Simulation summary

Task: estimate the DFT-PBEsol result for orthorhombic SrSiSn3 (#42).
Answer: volume 27.5 Å³ per atom

Task: estimate the DFT-r2SCAN result for SrMg4AsP7 (P1).
Answer: volume 20.2 Å³ per atom

Q: What does DFT-PBEsol give for cubic Pd7Cu (#225)?
A: The Poisson's ratio (Hill average) is 0.367, the longitudinal speed of sound in a polycrystal is 4.854 km/s, the transverse speed of sound in a polycrystal is 2.225 km/s and the elastic Debye temperature is 308.2 K.

Q: What does BLYP give for Mg3Rh4Al (P4/mmm)?
A: The density of states within about 0.2 eV of the Fermi level is 0.421 states/eV per atom.

Task: estimate the DFT-r2SCAN result for InB5P3Sb3 (P3m1) (remark: without LO-TO splitting).
Answer: highest zone-center phonon frequency 783 cm⁻¹

Q: What does optPBE-vdW give for tetragonal MgZr2Al (#123) (remark: without LO-TO splitting)?
A: The highest zone-center phonon frequency is 287 cm⁻¹.

Q: What does DFT-HSE06 give for tetragonal RhPt2Sn (#123) (+2.4% strain along [110], no Poisson relaxation)?
A: The calculated band gap is 0.00 eV.

Task: estimate the MN15 result for hexagonal SrHSI (#186) (in the unit cell of SrHSBr).
Answer: calculated smallest direct gap 5.923 eV